Q: What does rev-vdW-DF2 give for the band of the O-H stretch of weakly hydrogen-bonded OH bonded to Si (2 modes per cell) at the reacting site before the step O-H* + SiPh(OMe)3 → O-SiPh(OMe)2* + MeOH on α-cristobalite SiO2(101) with 4.9 single silanols per nm² (1.6 nm² cell)?
A: The mean length of the bonds involved in the stretch is 0.981 Å.